clean AlN(101̄0), Ge atom (in GeH3; bonded to 3 H, and to N of the surface) of reacted GeH4 (split into GeH3 (on N) and H (on Al)), coverage 1.08 per nm² by r²SCAN+rVV10 (remark: other products may be lower) -> shortest Ge-H bond distance 1.52 Å, length of the longest germanium–hydrogen bond 1.63 Å, length of the Ge-N bond to the substrate 1.85 Å, vertical distance above the highest heavy atom of the adsorbate-free surface 1.8 Å
HfO₂(001) (monoclinic, clean surface), Ge atom (in GeH3; bonded to 3 H, and to O of the surface) of reacted GeH4 (split into GeH3 (on O) and H (on Hf)), coverage 0.95 per nm² by r²SCAN+rVV10 (remark: the surface is metastable, as it has a lower form; other products may be lower) -> shortest Ge-H bond distance 1.52 Å, length of the longest germanium–hydrogen bond 1.55 Å, length of the Ge-O bond to the substrate 1.76 Å, vertical distance above the highest heavy atom of the adsorbate-free surface 1.7 Å